Simulation summary

Formula & Symmetry & System & Theory & Remark & Work function [eV] \\
\hline
rhombohedral BaHfP$_2$ & R$\bar{3}$m & (11$\bar{2}$0) face, 9.7-Å-thick slab & PBEsol & - & 3.4 \\
NiAu3 & P4/mmm & (110) surface, 6.1 Å film & HSE06 & - & 5.2 \\
NiAs-type ScTe & P63/mmc & (11-20) surface, 14.1 Å film & HSE06 & - & 3.3 \\
InGeS3 & - & neutral In vacancy in a sheet, 30-atom cell & PBEsol & doubtful & 5.4 \\
monoclinic Pd$_2$Au$_6$Al & C2/m & (110) face, 8.7-Å-thick slab & HSE06 & - & 4.7 \\
orthorhombic TaFeGe & Pnma & (010) face, 7.6-Å-thick slab & PBEsol & - & 4.7 \\
AgAl & C2/m & (100) surface, 12.2 Å film & PBEsol & - & 4.5 \\
Hf5NbRh4 & P4/mmm & (110) surface, 7.0 Å film & PBEsol & - & 4.2 \\